Formula  Symmetry  Method  Result  measured
tetragonal ZrMoO5  #129  rev-vdW-DF2  theoretical density 4.38 g/cm^3; signed distance to the hull of all other phases (positive above) 176 meV/atom  -
monoclinic AgCuHgZnBr6  #5  r²SCAN+rVV10  theoretical density 5.59 g/cm^3; signed distance to the hull of all other phases (positive above) 26 meV/atom; atomisation energy per atom 2.46 eV atom⁻¹  -
orthorhombic In2S3  #70  r2SCAN meta-GGA  theoretical density 4.69 g/cm^3; signed distance to the hull of all other phases (positive above) 34 meV/atom; atomisation energy per atom 3.47 eV atom⁻¹  In2S3 (I41/amd): density 4.63 g/cm³, cohesive energy 3.45 eV per atom (heats of formation)
orthorhombic Nb6Si5  #72  r2SCAN meta-GGA  theoretical density 6.71 g/cm^3; signed distance to the hull of all other phases (positive above) 52 meV/atom; atomisation energy per atom 6.26 eV atom⁻¹; density of states at the Fermi level 0.51 per eV per atom  -
ReGa2Ge  P42/mnm  r2SCAN meta-GGA  theoretical density 9.02 g/cm^3; signed distance to the hull of all other phases (positive above) 24 meV/atom; atomisation energy per atom 4.36 eV atom⁻¹  -
monoclinic Nd2MgSnO6  #14  r2SCAN meta-GGA  theoretical density 6.92 g/cm^3; signed distance to the hull of all other phases (positive above) -5 meV/atom  -
tetragonal NaSr2Ge2  #127  r2SCAN meta-GGA  theoretical density 3.80 g/cm^3; signed distance to the hull of all other phases (positive above) 65 meV/atom; atomisation energy per atom 3.00 eV atom⁻¹; density of states at the Fermi level 0.34 per eV per atom  -
rhombohedral InGaSe2  #160  r²SCAN+rVV10  theoretical density 5.30 g/cm^3; signed distance to the hull of all other phases (positive above) 28 meV/atom; atomisation energy per atom 3.41 eV atom⁻¹  -